Calculated properties

We ran DFT-r2SCAN on Pt4GeSi3 [Pm, monoclinic] and found that its average Bader charge of Pt is -1.02 e, its average Bader charge of Ge is 0.60 e and its average Bader charge of Si is 1.16 e.
When Au2P7 [C2/m, monoclinic] is calculated with DFT-r2SCAN, the average Bader charge of Au is -0.11 e and the average Bader charge of P is 0.03 e.
When Ba7Pd2In2 [Cmmm, orthorhombic] is calculated with DFT-r2SCAN, the average Bader charge of Ba is 0.96 e, the average Bader charge of Pd is -1.78 e and the average Bader charge of In is -1.58 e.
When Sr3Sc2Bi4 [C2/m] is calculated with r²SCAN+rVV10, the average Bader charge of Sr is 1.41 e, the average Bader charge of Sc is 1.48 e and the average Bader charge of Bi is -1.80 e.